{"compound": "Ti5Sb", "space_group": "Cmmm, no. 65", "method": "DFT (LDA)", "remark": "doubtful: it includes the strain energy of another functional's geometry", "enthalpy of formation [eV atom⁻¹]": -0.25}
{"compound": "ordered Co2VSi1.5Ge0.5", "space_group": "Amm2, no. 38", "method": "DFT-HSE06", "remark": "doubtful: the cells may be in different spin or electronic states, so their differences needn't come from the stated change", "enthalpy of formation [eV atom⁻¹]": -0.18}
{"compound": "ordered KTe0.5Se1.5", "space_group": "P21/c, no. 14", "method": "rVV10", "remark": "doubtful: it includes the strain energy of another functional's geometry", "enthalpy of formation [eV atom⁻¹]": -0.69}
{"compound": "In2AuPd8", "space_group": "C2/m, no. 12", "method": "DFT-PBEsol", "enthalpy of formation [eV atom⁻¹]": -0.32}
{"compound": "CrMo4W4", "space_group": "Fmmm, no. 69", "method": "DFT-PBEsol", "enthalpy of formation [eV atom⁻¹]": 0.03}
{"compound": "MnCo2Ga3", "space_group": "P4/mmm", "method": "DFT-r2SCAN", "enthalpy of formation [eV atom⁻¹]": -0.19}
{"compound": "MgGe2O3", "space_group": "C2/m, no. 12", "method": "DFT (LDA)", "enthalpy of formation [eV atom⁻¹]": -1.81}
{"compound": "Ru6NbTi5", "space_group": "Immm, no. 71", "method": "DFT-PBEsol", "enthalpy of formation [eV atom⁻¹]": -0.67}
{"compound": "CuPd6Fe2", "space_group": "Fmmm, no. 69", "method": "DFT-HSE06", "remark": "doubtful: it includes the strain energy of another functional's geometry", "enthalpy of formation [eV atom⁻¹]": -0.32}
{"compound": "ScPdCuSn", "space_group": "F-43m", "method": "DFT-HSE06", "remark": "doubtful: it includes the strain energy of another functional's geometry", "enthalpy of formation [eV atom⁻¹]": -0.77}
{"compound": "GaAu2BaSi", "space_group": "P4/nmm, no. 129", "method": "DFT-PBEsol", "enthalpy of formation [eV atom⁻¹]": -0.57}
{"compound": "MgV2O6", "space_group": "C2/m", "experiment": "formation enthalpy = -2208.3 kJ/mol (298 K)", "method": "DFT-HSE06", "remark": "doubtful: it includes the strain energy of another functional's geometry", "enthalpy of formation [eV atom⁻¹]": -2.56}
{"compound": "TiWSi", "space_group": "Pnma", "method": "PET-OMAD-S (machine-learned potential)", "enthalpy of formation [eV atom⁻¹]": -0.59}
{"compound": "NiRu2GeSi2", "space_group": "P4/mmm, no. 123", "method": "BEEF-vdW", "remark": "doubtful: it includes the strain energy of another functional's geometry", "enthalpy of formation [eV atom⁻¹]": -0.36}
{"compound": "SnFeMn2", "space_group": "F-43m, no. 216", "method": "DFT-r2SCAN", "enthalpy of formation [eV atom⁻¹]": 0.13}
{"compound": "Al2InN3", "space_group": "Cc, no. 9", "method": "DFT-PBEsol", "enthalpy of formation [eV atom⁻¹]": -0.94}
{"compound": "Ca4O3F2", "space_group": "C2/m, no. 12", "method": "SevenNet-0+D3(BJ) (machine-learned potential)", "enthalpy of formation [eV atom⁻¹]": -3.33}
{"compound": "PbMg2Se2Te", "space_group": "Cmc21, no. 36", "method": "DFT (LDA)", "remark": "doubtful: it includes the strain energy of another functional's geometry", "enthalpy of formation [eV atom⁻¹]": -0.81}
{"compound": "Ra2Na3AgSi2S8", "space_group": "P2", "method": "PET-MAD-S 1.6 (machine-learned potential)", "enthalpy of formation [eV atom⁻¹]": -1.39}
{"compound": "ordered Si0.25Ge0.75S2", "space_group": "I-42m, no. 121", "method": "r2SCAN+D3(BJ)", "enthalpy of formation [eV atom⁻¹]": -0.53}
{"compound": "Sr2Ag6In", "space_group": "P-3m1", "method": "DFT-PBEsol", "enthalpy of formation [eV atom⁻¹]": -0.22}
{"compound": "NiN2S2", "space_group": "C2/m, no. 12", "method": "r2SCAN+rVV10", "enthalpy of formation [eV atom⁻¹]": -0.25}
{"compound": "Ga4CuY5", "space_group": "P4/mmm, no. 123", "method": "PET-OMAD-S (machine-learned potential)", "enthalpy of formation [eV atom⁻¹]": -0.56}
{"compound": "NiLuLiGe", "space_group": "F-43m, no. 216", "method": "DFT-r2SCAN", "enthalpy of formation [eV atom⁻¹]": -0.59}
{"compound": "PbAt2", "space_group": "P63mc, no. 186", "system": "nanosheet, layer count 1", "method": "SCAN", "remark": "doubtful: it includes the strain energy of another functional's geometry", "enthalpy of formation [eV atom⁻¹]": -0.76}
{"compound": "ordered Ga0.4Al0.6P0.5Sb0.5", "space_group": "Cm, no. 8", "method": "DFT-PBEsol", "enthalpy of formation [eV atom⁻¹]": -0.22}
{"compound": "MgAu7Al2", "space_group": "I4/mmm", "method": "DFT-r2SCAN", "enthalpy of formation [eV atom⁻¹]": -0.35}
{"compound": "Ni2RhSc3Ge3", "space_group": "Amm2, no. 38", "method": "DFT (LDA)", "remark": "doubtful: it includes the strain energy of another functional's geometry", "enthalpy of formation [eV atom⁻¹]": -0.91}
{"compound": "PdTa5", "space_group": "Cmmm, no. 65", "method": "MACE-MPA-0 (machine-learned potential)", "enthalpy of formation [eV atom⁻¹]": -0.09}
{"compound": "Sn2ZnBeAs4", "space_group": "I-4, no. 82", "method": "vdW-DF3-opt2", "remark": "doubtful: it includes the strain energy of another functional's geometry", "enthalpy of formation [eV atom⁻¹]": -0.16}
{"compound": "TaSc4P5", "space_group": "Immm, no. 71", "method": "DFT-PBEsol", "enthalpy of formation [eV atom⁻¹]": -1.37}
{"compound": "Si2OSe3", "space_group": "C2/m, no. 12", "method": "BEEF-vdW", "remark": "doubtful: it includes the strain energy of another functional's geometry", "enthalpy of formation [eV atom⁻¹]": -0.87}